Computed values

[RPBE] a 3-atom Sb cluster on θ-TaN(0001), with a full layer of NH in the places of the next N, lowest form found, unreacted with the surface (remark: the same calculation in r2SCAN+rVV10 missed its lab check; an idealized termination): binding energy per atom against isolated adatoms (positive if bound) = 1.51 eV, energy to detach one atom as an isolated adatom = 1.96 eV, binding energy per atom against free atoms (positive if bound) = 1.68 eV